DFT results

Formula	Space group	Method	Density ρ [g cm⁻³]	Average nearest-neighbor distance [angstrom]	a [angstrom]	Mean distance between the selenium site and the 4 closest atoms [angstrom]
NiCo2Se4	Fd-3m	PBEsol	7.123	2.282	9.720	2.323